| crystal | case | functional | remark | result |
|---|---|---|---|---|
| clean (10-10) surface of AlN | C atom (in CH3; bonded to 3 H, and to Al of the surface) of reacted AlMe2Cl (split into CH3AlCl (on Al and N) and CH3 (on Al)), θ = 1.08 nm⁻² | r2SCAN on r2SCAN+rVV10 geometries | other products may be lower | Bader charge on C in the ground state -0.66 e; final-state partial charge on C from Bader analysis, including the charge of the core hole -1.36 e; number of electrons gained by the adsorbate on core-hole formation from Bader analysis, which overestimates the charge transfer 0.18 |
| an isolated pair of neutral K and Fe atoms | lowest electronic state found, spin-unrestricted | scalar-relativistic r2SCAN | - | number of spin-up minus spin-down electrons with the atoms 0.2 Å apart 1; number of spin-up minus spin-down electrons with the atoms 0.25 Å apart 1; number of spin-up minus spin-down electrons with the atoms 0.3 Å apart 1; number of spin-up minus spin-down electrons with the atoms 0.35 Å apart 1; number of spin-up minus spin-down electrons with the atoms 0.4 Å apart 1; number of spin-up minus spin-down electrons with the atoms 0.45 Å apart 1 |
| SiMe3(NMe2) adsorbed on bare bixbyite Y2O3(111) | adsorbed without dissociation, 0.52/nm² | RPBE-D3//r2SCAN+rVV10 | not checked against measurements | energy of adsorption, negative when adsorption is favorable -1.27 eV |
| dissociative electron attachment to gas-phase Nb(NH2)2 producing Nb(NH2)⁻ and NH2 | - | PBE0-D3(BJ)//ωB97X-D3(BJ) | not checked against measurements | E_th (thermochemical, 0 K) 3.48 eV |
| tetragonal zirconia | B_i, chemical potentials referenced to the elemental phases | rev-vdW-DF2 with HSE06 band edges | a lower state may be missing; not checked against measurements | formation energy with the Fermi level at midgap -0.91 eV; favored charge state for the Fermi level at the gap center 3 e |
| a parallel bilayer of HfS2 on H-MoTe2 sliding from AbA BcA to AbA CaB stacking | sites lettered from the bottom, anions in capitals, strained to a common lattice | r2SCAN+rVV10 | not checked against measurements; rough, as the gap is nearly or fully closed | peak interlayer shear stress (out of AbA BcA stacking) 490 MPa |
| cell of 16 MgO formula units in the NaCl structure with 4 Be substituting for Mg | (111) epilayer with 0% biaxial strain, single SQS realization, P1 symmetry, pseudocubic lattice constants a ≤ b ≤ c | PBEsol on r2SCAN+rVV10 geometries | not checked against measurements; for one orientation of the dopants | site-averaged aa component of the Be Born effective charge tensor 1.85 e; mean Be BEC along b 1.87 e; average Born effective charge of Be along the c axis 1.82 e; site-averaged aa component of the Mg Born effective charge tensor 1.97 e; mean Mg BEC along b 1.98 e; average Born effective charge of Mg along the c axis 1.98 e |
| tetragonal rutile tin dioxide | C_Sn, neutral, off-site C, vacancy–interstitial-like, defect concentration 1×10²⁰ cm⁻³, directionally averaged | r2SCAN + T-matrix and Boltzmann transport | this method missed its lab check | κ_lat at 300 K with boundary scattering (L = 20 nm) 8.24 W/m-K; κ_lat at 300 K with boundary scattering (L = 100 nm) 12.6 W/m-K; κ_lat at 300 K with boundary scattering (L = 1000 nm) 17.9 W/m-K |